DFT results

[ωB97M-V//ωB97X-D3(BJ)] the gas-phase dissociation AcOnBu⁻ (in loosely held pieces) → nBu⁻ + OAc, parent molecule: butyl acetate (remark: not checked against measurements; the ion is at best metastable): dissociation energy at 0 K = 3.64 eV
[ωB97M-V//ωB97X-D3(BJ)] gas-phase dissociation GaEtCl⁻ → GaCl⁻ + C2H5 (remark: not checked against measurements): dissociation energy at 0 K = 2.36 eV
[ωB97M-V//ωB97X-D3(BJ)] gas-phase fragmentation [HfCl₂(NH₂)₂]⁺ → [HfCl₂(NH₂)]⁺ + NH₂ (remark: not checked against measurements): dissociation energy at 0 K = 2.49 eV
[ωB97M-V//ωB97X-D3(BJ)] gas-phase dissociation MoCl2(PMe3)⁺ → MoCl2 + PMe3⁺ (remark: not checked against measurements): dissociation energy at 0 K = 2.67 eV
[ωB97M-V//ωB97X-D3(BJ)] the gas-phase dissociation PClBr2⁺ → PBr2⁺ + Cl (remark: not checked against measurements): dissociation energy at 0 K = 2.13 eV
[ωB97M-V//ωB97X-D3(BJ)] gas-phase fragmentation [Cr(OH)₂]⁺ → [Cr(OH)]⁺ + OH (remark: not checked against measurements): dissociation energy at 0 K = 3.49 eV
[ωB97M-V//ωB97X-D3(BJ)] gas-phase dissociation GeCl3(OEt)⁺ → GeCl3⁺ + OEt (remark: not checked against measurements; a structure keeps a stray imaginary mode; the ion is at best metastable): dissociation energy at 0 K = 2.01 eV
[ωB97M-V//ωB97X-D3(BJ)] gas-phase dissociation PbH4⁺ (in loosely held pieces) → PbH3 + H⁺ (remark: not checked against measurements): dissociation energy at 0 K = 7.95 eV
[ωB97M-V//ωB97X-D3(BJ)] reaction SiO⁻(g) → Si(g) + O⁻(g) (remark: not checked against measurements; more diffuse functions might bind the anion more): dissociation energy at 0 K = 6.78 eV
[ωB97M-V//ωB97X-D3(BJ)] gas-phase dissociation MoPhF5⁺ (rearranged) → MoF5⁺ + Ph (remark: not checked against measurements): dissociation energy at 0 K = 3.66 eV
[ωB97M-V//ωB97X-D3(BJ)] the gas-phase dissociation MoO2Br2⁻ → MoO2Br⁻ + Br (remark: not checked against measurements; unsure, as CCSD(T) disagrees; a ground state's spin is unsure): dissociation energy at 0 K = 3.64 eV
[ωB97M-V//ωB97X-D3(BJ)] the gas-phase dissociation MoO2Cl(OMe)⁻ → MoO2Cl + OCH3⁻ (remark: not checked against measurements): dissociation energy at 0 K = 4.66 eV